Simulation summary

Task: estimate the r²SCAN result for CuCo₃Ti₈ (C222, orthorhombic).
Answer: volume 14.9 Å3/atom

Task: estimate the rVV10 result for C6H6INO (P21) (at 1 GPa).
Answer: volume 10.6 Å3/atom